Calculated properties

transition-state theory with Eckart tunneling on ωB97M-V//ωB97X-D3(BJ) run on the gas-phase protolysis SnCl4 + H2O2 → Sn(OOH)Cl3 + HCl (remark: this method missed its lab check on rates) finished: log10 of the rate constant in cm³ molecule⁻¹ s⁻¹ (100 °C, high-pressure limit) = -23.0, log10 of the rate constant in cm³ molecule⁻¹ s⁻¹ (200 °C, high-pressure limit) = -21.0, log10 of the rate constant in cm³ molecule⁻¹ s⁻¹ (300 °C, high-pressure limit) = -19.6, log10 of the rate constant in cm³ molecule⁻¹ s⁻¹ (400 °C, high-pressure limit) = -18.7
RPBE//r²SCAN+rVV10 run on bare TiO2(101) in the anatase structure, reaction MeOH → OMe* + H* (dissociative adsorption), periodic cell with a 1.16 nm² cross section (remark: r2SCAN+rVV10 missed its lab check on barriers) finished: activation barrier (from the adsorbed state) = 0.65 eV, transition-state energy (relative to the separated reactants) = 0.24 eV, reverse barrier = 0.46 eV
transition-state theory on rev-vdW-DF2//r²SCAN+rVV10 run on GaN (10-10) surface, otherwise clean, reaction NH3(g) + CH3* → NH2* + CH4(g) (exchange with a surface group; the molecule's H atom bonds to the surface group's C atom, and the rest of the molecule stays on the surface) at a surface Sc atom next to N, neighbouring N atom carrying H, lateral cell area 1.32 nm² (remark: not checked against measurements) finished: log10 of the rate constant of crossing the barrier in s⁻¹ (from the adsorbed state, 700 °C) = 11.2, log10 of the rate constant of crossing the barrier in s⁻¹ (from the adsorbed state, 900 °C) = 11.4, log10 of the rate constant of crossing the barrier in s⁻¹ (from the adsorbed state, 1100 °C) = 11.6
r²SCAN run on GaAs, complex of substitutional sulfur on the arsenic site and hydrogen at an interstitial site (S(As)–H(i)), spin-polarized, total moment 0 μB at charge state +2 and 1 μB at charge state +1, not the lowest-energy structure but a metastable one at charge state +1 (remark: one charge is never the lowest (negative U); the pair isn't bound at some charges) finished: mass-weighted displacement ΔQ between the charge states (+2/+1) = 2.88 amu^½ Å, largest displacement of an atom between the charge states (+2/+1) = 0.21 Å